crystal, system, theory, remark, reactive adsorption energy relative to the gas-phase molecule (negative = exothermic) [eV]
Zr(NMe2)4 adsorbed on amorphous InGaZnO4 with 6.9 OH per nm², "coverage 0.86 per nm², reacted: ZrC8H25N4 (with H from the surface, on Ga and O)", rev-vdW-DF2//r²SCAN+rVV10, "not checked against measurements; one small patch, and a learned potential made the glass; the surface is metastable, as it has a lower form; other products may be lower", -3.36